First-principles data

r²SCAN run on tungsten(VI) oxide (P21/c, No. 14) finished: cohesive energy with spin-orbit coupling = 6.33 eV/atom; vs lab value: WO3 (triclinic, P-1): cohesive energy = 6.3084 eV per atom (0 K)